Compound; Space group; Theory; Result
BiSc₂Te; R3m; r²SCAN+rVV10; "number of electrons in occupied 5s states per Te atom 1.7; centre of gravity of the occupied Te 5s states with respect to the Fermi energy -12.38 eV; number of electrons in occupied 5p states per Te atom 4.7; centre of gravity of the occupied Te 5p states with respect to the Fermi energy -4.05 eV"
Ga₆In₂Zn; P2/m; DFT (r2SCAN); "number of electrons in occupied 3d states per Zn atom 9.9; centre of gravity of the occupied Zn 3d states with respect to the Fermi energy -7.89 eV; number of electrons in occupied 5s states per In atom 1.1; centre of gravity of the occupied In 5s states with respect to the Fermi energy -5.03 eV; number of electrons in occupied 5p states per In atom 1.7; centre of gravity of the occupied In 5p states with respect to the Fermi energy -3.88 eV"
Ga₄InSn₂; C2/c; DFT (r2SCAN); "number of electrons in occupied 4p states per Ga atom 2.0; centre of gravity of the occupied Ga 4p states with respect to the Fermi energy -3.32 eV; number of electrons in occupied 5s states per Sn atom 1.3; centre of gravity of the occupied Sn 5s states with respect to the Fermi energy -7.03 eV; number of electrons in occupied 5p states per Sn atom 2.4; centre of gravity of the occupied Sn 5p states with respect to the Fermi energy -3.08 eV"
Au₂Na₃Sn₄; C2/m; DFT (r2SCAN); "number of electrons in occupied 5d states per Au atom 9.7; centre of gravity of the occupied Au 5d states with respect to the Fermi energy -4.56 eV; number of electrons in occupied 5s states per Sn atom 1.5; centre of gravity of the occupied Sn 5s states with respect to the Fermi energy -7.44 eV; number of electrons in occupied 5p states per Sn atom 3.0; centre of gravity of the occupied Sn 5p states with respect to the Fermi energy -2.71 eV"
PTe₂Y₄Zn; P2/m; r²SCAN+rVV10; "number of electrons in occupied 4d states per Y atom 2.2; number of electrons in occupied 3d states per Zn atom 9.9; centre of gravity of the occupied Zn 3d states with respect to the Fermi energy -7.16 eV; number of electrons in occupied 3p states per P atom 4.0; centre of gravity of the occupied P 3p states with respect to the Fermi energy -2.99 eV; number of electrons in occupied 5s states per Te atom 1.6"
AlNb₁₄Sn; P4/mmm; DFT (r2SCAN); "number of electrons in occupied 5p states per Sn atom 2.8; centre of gravity of the occupied Sn 5p states with respect to the Fermi energy -3.35 eV"
La2Be2GeO7; P-421m; DFT (r2SCAN); "number of electrons in occupied 5d states per La atom 1.1; occupied La 5d band center relative to the valence band maximum -2.35 eV; number of electrons in occupied 4f states per La atom 0.2; occupied La 4f band center relative to the valence band maximum -1.52 eV; number of electrons in occupied 4s states per Ge atom 0.6; occupied Ge 4s band center relative to the valence band maximum -7.32 eV"
CoIr2Ge4; C2/m; DFT (r2SCAN); "number of electrons in occupied 3d states per Co atom 8.0; centre of gravity of the occupied Co 3d states with respect to the Fermi energy -1.86 eV; number of electrons in occupied 5d states per Ir atom 8.1; centre of gravity of the occupied Ir 5d states with respect to the Fermi energy -3.03 eV; number of electrons in occupied 4s states per Ge atom 1.5; centre of gravity of the occupied Ge 4s states with respect to the Fermi energy -8.71 eV"
AgK₂S₈Sn₃; R3m; r²SCAN+rVV10; "number of electrons in occupied 5p states per Sn atom 2.0; number of electrons in occupied 3p states per S atom 4.7; centre of gravity of the occupied S 3p states with respect to the Fermi energy -2.86 eV"
N₃PSi; P2₁; DFT (r2SCAN); "number of electrons in occupied 3p states per Si atom 1.2; occupied Si 3p band center relative to the valence band maximum -5.80 eV; number of electrons in occupied 3p states per P atom 1.4; occupied P 3p band center relative to the valence band maximum -6.79 eV; number of electrons in occupied 2p states per N atom 4.5; occupied N 2p band center relative to the valence band maximum -4.07 eV"
YNi3Si2; P63/mmc; DFT (r2SCAN); "number of electrons in occupied 4d states per Y atom 2.2; centre of gravity of the occupied Y 4d states with respect to the Fermi energy -2.49 eV; number of electrons in occupied 3d states per Ni atom 8.9; centre of gravity of the occupied Ni 3d states with respect to the Fermi energy -2.28 eV; number of electrons in occupied 3p states per Si atom 3.1; centre of gravity of the occupied Si 3p states with respect to the Fermi energy -3.79 eV"
Cl₆CuK₂V; C2; r²SCAN+U+rVV10; "number of electrons in occupied 3p states per K atom 6.0; occupied K 3p band center relative to the valence band maximum -13.15 eV; number of electrons in occupied 3d states per Cu atom 9.8; occupied Cu 3d band center relative to the valence band maximum -0.78 eV; number of electrons in occupied 3d states per V atom 3.4; occupied V 3d band center relative to the valence band maximum -2.50 eV"